We ran MACE-MPA-0 (machine-learned potential) on orthorhombic TlGaO₂ (space group Ima2) and found that its enthalpy of formation is -1.54 eV per atom.
When Ba8Pt3Pd2 (space group C2/m) is calculated with BEEF-vdW (remark: doubtful: it includes the strain energy of another functional's geometry), the enthalpy of formation is -0.65 eV per atom.
We ran WC on cubic CsRb₂ScF₆ (space group Fm-3m) (remark: doubtful: it includes the strain energy of another functional's geometry) and found that its enthalpy of formation is -3.22 eV per atom.
We ran r2SCAN+rVV10 on hexagonal IrAl₃ (space group P6₃/mmc) (remark: doubtful: it includes the strain energy of another functional's geometry) and found that its enthalpy of formation is -0.74 eV per atom.
We ran MACE-MPA-0 (machine-learned potential) on monoclinic NiRh₇Pd₂ (space group C2) and found that its enthalpy of formation is 0.06 eV per atom.
We ran MACE-MPA-0 (machine-learned potential) on MgLaPt2Al2 (space group P-3m1) and found that its enthalpy of formation is -0.97 eV per atom.
We ran PET-MAD-S 1.6 (machine-learned potential) on IrPb4 (space group P4/nbm) and found that its enthalpy of formation is 0.02 eV per atom.
When monoclinic ordered In₀.₆Al₀.₁Ga₀.₃P₀.₂As₀.₈ (space group C2) is calculated with MACE-MPA-0 (machine-learned potential), the enthalpy of formation is -0.28 eV per atom.
When trigonal Co₈NiAg (space group P3m1) is calculated with OFR2 (remark: doubtful: it includes the strain energy of another functional's geometry), the enthalpy of formation is 0.12 eV per atom.
When trigonal Mg₆Ir₂Ag (space group P-3m1) is calculated with DFT-HSE06 (remark: doubtful: it includes the strain energy of another functional's geometry), the enthalpy of formation is -0.29 eV per atom.
We ran SevenNet-l3i5 (machine-learned potential) on CsCd2BO3Cl2 (space group R32) and found that its enthalpy of formation is -1.72 eV per atom.
We ran DFT-PBEsol on Ge2O3 (space group R-3) (remark: doubtful: it includes the strain energy of another functional's geometry) and found that its enthalpy of formation is -1.53 eV per atom.
When orthorhombic ordered ZrIn₀.₅Al₀.₅ (space group Pmmm) is calculated with PET-OMat-S (machine-learned potential), the enthalpy of formation is -0.37 eV per atom.
When tetragonal Li₂CaZrAs₄ (space group P4mm) is calculated with DFT-r2SCAN, the enthalpy of formation is -0.94 eV per atom.
When tetragonal TiRhPtZn (space group I-4m2) is calculated with r2SCAN+rVV10 (remark: doubtful: it includes the strain energy of another functional's geometry), the enthalpy of formation is -0.88 eV per atom.
When tetragonal HfZrAuAg (space group P4mm) is calculated with DFT-PBEsol, the enthalpy of formation is -0.37 eV per atom.
When orthorhombic Ca₂Ir₂Ga (space group Immm) is calculated with PET-OMAD-S (machine-learned potential), the enthalpy of formation is -0.54 eV per atom.
We ran rVV10 on a two-dimensional crystal of triclinic TaMo₄Se₁₀ (space group P1) (1 layer) and found that its enthalpy of formation is -0.52 eV per atom.
We ran r2SCAN+rVV10 on hexagonal Sc₂Co₃Ga (space group P6₃/mmc) (remark: doubtful: it includes the strain energy of another functional's geometry) and found that its enthalpy of formation is -0.45 eV per atom.
When rhombohedral Sn₂Si₄CGe₅ (space group R3) is calculated with DFT-r2SCAN, the enthalpy of formation is 0.24 eV per atom.
When Sc3PdO (space group I4/mcm) is calculated with DFT-PBEsol, the enthalpy of formation is -1.66 eV per atom.
When rhombohedral Pd₃AuBi₂Sb₆ (space group R-3) is calculated with DFT-HSE06 (remark: doubtful: it includes the strain energy of another functional's geometry), the enthalpy of formation is -0.31 eV per atom.
We ran MS-B86bl on trigonal Y₂C (space group P-3m1) (remark: doubtful: it includes the strain energy of another functional's geometry) and found that its enthalpy of formation is -0.35 eV per atom.
We ran MACE-MPA-0 (machine-learned potential) on hexagonal Ni₆InSn (space group P-6m2) and found that its enthalpy of formation is -0.13 eV per atom.
We ran PET-OMAD-S (machine-learned potential) on Ca3LaY4C16 (space group I4mm) and found that its enthalpy of formation is -0.06 eV per atom.
When Y2Ge2O7 (space group P43212) is calculated with DFT-r2SCAN, the enthalpy of formation is -2.85 eV per atom.
When rhombohedral RuCo₆ (space group R-3) is calculated with r2SCAN+rVV10 (remark: doubtful: it includes the strain energy of another functional's geometry), the enthalpy of formation is 0.06 eV per atom.
We ran DFT-r2SCAN on Sc2Mn2Fe3CoC2 (space group Fmmm) (remark: doubtful) and found that its enthalpy of formation is -0.09 eV per atom.
We ran PET-OMAD-S (machine-learned potential) on tetragonal Sc₃Rh₂Al (space group P4/mmm) and found that its enthalpy of formation is -0.82 eV per atom.
When a sheet of TiSnSSe3 (space group Cm) (1 layer) is calculated with optB88-vdW (remark: doubtful: it includes the strain energy of another functional's geometry), the enthalpy of formation is -0.70 eV per atom.
We ran DFT-PBEsol on rhombohedral Ba₆Ni₅O₁₅ (space group R32) and found that its enthalpy of formation is -1.87 eV per atom.
When tetragonal Zn₂SiO₄ (space group I-42d) is calculated with SevenNet-0 (machine-learned potential), the enthalpy of formation is -2.06 eV per atom. In experiments on Zn2SiO4 (R-3), the formation enthalpy is -1636.7 kJ/mol, or -2.4233 eV/atom (298 K).